Calculated properties

Formula & Space group & Theory & Calculated electronic band gap [eV] & expt. \\
\hline
Al$_3$InN$_4$ & Cmmm, no. 65 & TPSS & 3.52 & - \\
SrHfO3 & Imma & PW91 & 3.97 & SrHfO3 (cubic perovskite, Pm-3m): band gap = 6.1 eV \\